Computed values

lead zirconate titanate 50/50 (Pb2ZrTiO6) [R3m, no. 160], Au-on-Zr substitution by DFT-r2SCAN (remark: this charge state isn't settled) → Q_Bader(Au), q = +3 1.68 e
titanium disilicide (TiSi2) [Cmcm, no. 63], K impurity, chemical potentials bounded by the elemental phases or spontaneous vacancy formation, competing compounds not considered by optB86b-vdW on r2SCAN geometries (remark: the same calculation in r2SCAN missed its lab check) → equilibrium Ea for Si-vacancy-assisted diffusion from the ground-state site, Ti-rich 0.29 eV, activation energy for Si-vacancy-mediated diffusion at equilibrium under Si-rich conditions, referenced to the most stable site 2.22 eV
pristine Ru(0001) slab, band of the Al-C stretch of CH3 bonded to Al (one mode per cell) at the reacting site before the step AlMe2* → AlMe* + Me* (earlier: AlMe3 monomer dissociates at its bond to Me), A_cell = 1.0 nm² by DFT-PBEsol (remark: not checked against measurements; one Me had left the Al atom beforehand, which the equation doesn't show; other bonds also changed, which the equation doesn't show) → IIR per cell (E ⊥ surface) 30 km/mol
HfO2/SiO2 on Si(001), Si atom (bonded to 3 O at 1.66 to 1.67 Å and 1 Hf at 3.08 Å; 1.4 Å from the defect's centre; 2.6 Å into the amorphous SiO2 from the Si/SiO2 interface at the channel's lower face) at an O vacancy (charge 0; 2.6 Å into the amorphous SiO2 from the SiO2/HfO2 interface nearest the channel's lower face) in a stack by PBEsol ΔSCF on HSE06 geometries (remark: atoms' shifts narrowly missed their lab check; one small model of the interface; the frozen core made Si's shifts 12% too large in test molecules) → Si 2p core-level shift relative to the same atom in the defect-free structure -1.27 eV, initial-state contribution to the Si 2p core-level shift relative to the same atom without the defect -0.65 eV, final-state contribution to the Si 2p core-level shift relative to the same atom without the defect -0.62 eV
gaseous ZnH(OtBu), name: (tert-butoxo)hydridozinc by G0W0@ωB97X-D3(BJ)//ωB97X-D3(BJ) → binding energy of occupied level 1 counted down from the HOMO, degenerate levels counted once 9.6 eV
clean In0.5Ga0.5As(110), F atom (bonded to In of the surface) of reacted SF6 (split into F3S (with no bond to the surface), F (on In), F (on As) and F (on Ga)), coverage = 0.69/nm2 by HSE06 ΔSCF on r2SCAN+rVV10 geometries (remark: not checked against measurements; the alloy is an ordered stand-in; other products may be lower) → F 1s binding energy shift relative to F bonded to S in gas-phase SF6 -5.80 eV
hafnium orthosilicate (HfSiO4) [I41/amd, no. 141], complex of an Al-on-Si substitution and a H interstitial, lowest-energy structure taken separately for each charge by DFT-HSE06 (remark: the pair may not be bound; not checked against measurements) → thermodynamic transition level ε(0/-2) relative to the valence band maximum at a hydrostatic volumetric strain of -1.5% 5.341 eV, thermodynamic transition level ε(0/-2) relative to the valence band maximum at a hydrostatic volumetric strain of +1.5% 5.266 eV, defect level E(0/-2) − Ev, (001) biaxial strain of -2% 5.272 eV, defect level E(0/-2) − Ev, (001) biaxial strain of +2% 5.314 eV, ε(0/-2) − E_VBM for the lowest-energy orientation under [100] uniaxial stress at -1% strain 5.308 eV, ε(0/-2) − E_VBM for the lowest-energy orientation under [100] uniaxial stress at +1% strain 5.318 eV
In-Ga-O in the amorphous phase (In:Ga at. ratio 3:1), O atom (bonded to 1 In and 2 Ga; 3.74 Å from the defect) at interstitial H (charge +1; as a hydroxyl; nearest metals Ga at 2.2 Å, In at 2.6 Å, In at 3.0 Å, Ga at 3.1 Å and In at 3.2 Å) by LAK on r2SCAN geometries (remark: such values missed their lab check; a learned potential made the glass) → electric quadrupole coupling constant C_Q of the O-17 nucleus 4.29 MHz